Computed values

1. Be$_{2}$HgSe$_{4}$Zn (space group Cm), (010) face, 9.7 Å slab: DFT (r2SCAN) surface formation energy 0.25 J/m2
2. LaN$_{2}$OTa (space group Pbcm), (010) face, 8.4 Å slab: hybrid DFT (HSE06) surface formation energy 1.38 J/m2
3. CoTa (space group P6$_{3}$/mmc), (10$\bar{1}$0) face, 4.3 Å slab: mBEEF (remark: doubtful: it includes the strain energy of another functional's geometry) surface formation energy 2.75 J/m2
4. VFe2Pt2 (space group C2/m), (001) surface, 8.5 Å film: DFT (r2SCAN) (remark: doubtful: it includes the strain energy of another functional's geometry) surface formation energy 2.27 J/m2
5. GeNbTa (space group Pnma), (001) face, 16.9 Å slab: r²SCAN+SOC surface formation energy 2.34 J/m2
6. Ir$_{2}$Pt (space group P$\bar{3}$m1), (0001) face, 6.7 Å slab: DFT-PBEsol surface formation energy 2.97 J/m2
7. Pd$_{4}$RuSc$_{5}$ (space group P4/mmm), (110) face, 4.6 Å slab: hybrid DFT (HSE06) (remark: doubtful: it includes the strain energy of another functional's geometry) surface formation energy 1.41 J/m2
8. Br$_{3}$K (space group R$\bar{3}$m), (10$\bar{1}$0) face, 10.7 Å slab: DFT (r2SCAN) surface formation energy 0.12 J/m2
9. AgGaTe$_{2}$ (space group R3m), (11$\bar{2}$0) face, 6.7 Å slab: r²SCAN+SOC surface formation energy 0.19 J/m2
10. Ta$_{3}$W$_{5}$ (space group P4/mmm), (110) face, 4.5 Å slab: HISS (remark: doubtful: it includes the strain energy of another functional's geometry) surface formation energy 3.65 J/m2
11. Pd$_{4}$RhSc$_{5}$ (space group P4/mmm), (101) face, 12.8 Å slab: DFT-PBEsol surface formation energy 1.83 J/m2
12. CoRu$_{3}$V$_{4}$ (space group P4/mmm), (110) face, 6.3 Å slab: DFT-PBEsol surface formation energy 2.60 J/m2
13. CaInMg (space group Pnma), (001) face, 13.1 Å slab: DFT (r2SCAN) surface formation energy 0.83 J/m2
14. Ba2Ag3In6 (space group P-62m), (10-10) surface, 22.3 Å film: DFT-PBEsol surface formation energy 0.67 J/m2
15. CCr$_{2}$La$_{2}$Si$_{2}$ (space group I4/mmm), (100) face, 9.9 Å slab: hybrid DFT (HSE06) (remark: doubtful: it includes the strain energy of another functional's geometry) surface formation energy 0.53 J/m2
16. PtTeY$_{2}$ (space group R$\bar{3}$m), (11$\bar{2}$0) face, 8.2 Å slab: rMS-RPBEl (remark: doubtful: it includes the strain energy of another functional's geometry) surface formation energy 0.85 J/m2
17. Zr2TiN (space group Immm), (010) surface, 6.1 Å film: hybrid DFT (HSE06) (remark: doubtful: it includes the strain energy of another functional's geometry) surface formation energy 1.95 J/m2
18. Ba3ZnN2O (space group P4/mmm), (110) surface, 5.7 Å film: DFT-PBEsol surface formation energy 0.32 J/m2
19. Ru2CuAl3 (space group P4/nmm), (100) surface, 10.6 Å film: DFT (r2SCAN) surface formation energy 1.95 J/m2
20. Mo$_{3}$Ta$_{4}$W$_{2}$ (space group P$\bar{3}$m1), (10$\bar{1}$0) face, 15.6 Å slab: GAM (remark: doubtful: it includes the strain energy of another functional's geometry) surface formation energy 3.90 J/m2
21. GeNiPd$_{5}$Si$_{2}$ (space group Amm2), (010) face, 5.6 Å slab: DFT-PBEsol surface formation energy 1.68 J/m2
22. Ag$_{2}$Se$_{3}$Si (space group Cmc2$_{1}$), (010) face, 10.8 Å slab: DFT (LDA) (remark: doubtful: it includes the strain energy of another functional's geometry) surface formation energy 0.28 J/m2
23. Co$_{2}$GaZn$_{2}$ (space group P4/mbm), (100) face, 5.9 Å slab: DFT-PBEsol surface formation energy 1.95 J/m2
24. Ir$_{5}$Ru$_{4}$ (space group I4/mmm), (100) face, 8.1 Å slab: hybrid DFT (HSE06) (remark: doubtful: it includes the strain energy of another functional's geometry) surface formation energy 3.38 J/m2
25. Cu$_{2}$Nb (space group P6/mmm), (11$\bar{2}$0) face, 8.5 Å slab: DFT-PBEsol surface formation energy 2.49 J/m2
26. RbScS2 (space group R-3m), (11-20) surface, 5.7 Å film: PET-OMat-S (machine-learned potential) surface formation energy 0.51 J/m2
27. C$_{5}$Ta$_{2}$Ti$_{3}$ (space group Immm), (010) face, 8.7 Å slab: DFT (r2SCAN) surface formation energy 1.72 J/m2
28. TaNbMo2 (space group Cmm2), (010) surface, 9.2 Å film: DFT-PBEsol surface formation energy 2.77 J/m2
29. MoNNb (space group P3m1), (11$\bar{2}$0) face, 7.7 Å slab: MS0 (remark: doubtful: it includes the strain energy of another functional's geometry) surface formation energy 2.26 J/m2
30. V2Mo3Cr4 (space group P-3m1), (10-10) surface, 10.9 Å film: r²SCAN+rVV10 surface formation energy 3.72 J/m2
31. C$_{2}$InSc$_{4}$Sn (space group P$\bar{6}$m2), (11$\bar{2}$0) face, 5.0 Å slab: SevenNet-0 (machine-learned potential) surface formation energy 1.30 J/m2
32. CuLaY$_{2}$ (space group P4/mmm), (110) face, 9.9 Å slab: mBEEF (remark: doubtful: it includes the strain energy of another functional's geometry) surface formation energy 0.80 J/m2